Calculated properties

Compound & Symmetry & Method & Density of states within about 0.4 eV of the Fermi energy [states/eV per atom] \\
\hline
Ni2Ge & P63/mmc & BLYP & 0.562 \\
BaPdGaGe2 & Fmm2 & r²SCAN & 0.366 \\
Sr2Au4Zn3Ga & No. 115 & r²SCAN & 0.396 \\
Ga3AlP2Sb2 & No. 8 & SOGGA11 & 0.071 \\